Task: estimate the DFT (r2SCAN) result for silicon nitride in P63/m, #176 (β-Si3N4 structure, uniaxial compression along [2-1-10], all other stress components relaxed) (remark: not checked against measurements; the structure may change to another form before the highest stress; the functionals may not fail in the same way).
Answer: ratio of the ideal strength to the Young's modulus 0.159

Task: estimate the DFT (r2SCAN) result for indium in I4/mmm, #139 (body-centred tetragonal structure, in tension along [100], other stresses relaxed) (remark: this method missed its lab check; in r2SCAN the structure is unstable, or nearly so, even before it's strained; so low a stress is rough, and there may be a later peak; the functionals may not fail in the same way; earlier instabilities weren't tested).
Answer: ratio of the ideal strength to the Young's modulus 0.012